HfCr₄Al₃ [P4/mmm] | DFT (PBEsol) | frequency of the lowest Γ-point optical mode (negative values denote imaginary frequencies) 97.73 1/cm
C₇H₁₂Cl₆N₆O₆ [C2], P = 3 GPa | r²SCAN+D3(BJ) | frequency of the lowest Γ-point optical mode (negative values denote imaginary frequencies) 54.40 1/cm
GaVO4 [Pnc2] | DFT (PBEsol) | frequency of the lowest Γ-point optical mode (negative values denote imaginary frequencies) 137.9 1/cm | mean electronic dielectric constant ε∞ 7.051 | orientationally averaged refractive index in the long-wavelength limit 2.655
gray As, -2.4% isotropic strain within the (0001) plane | DFT (LDA) (remark: doubtful: it relaxed to a cell whose proportions differ from the given one's by over 8%) | frequency of the lowest Γ-point optical mode (negative values denote imaginary frequencies) 187.4 1/cm
AlTi₄W₅ [P4/mmm] | DFT (PBEsol) | frequency of the lowest Γ-point optical mode (negative values denote imaginary frequencies) 41.24 1/cm
C₁₀H₁₂N₂O₈S₂ [P1̄], P = 1 GPa | rVV10 | frequency of the lowest Γ-point optical mode (negative values denote imaginary frequencies) 57.71 1/cm
NaBrF₆ [R3̄m] | DFT (LDA) | frequency of the lowest Γ-point optical mode (negative values denote imaginary frequencies) -62.49 1/cm
SrLi₂O₂ [I4₁/amd] | MACE-MPA-0 (machine-learned potential) | frequency of the lowest Γ-point optical mode (negative values denote imaginary frequencies) -124.5 1/cm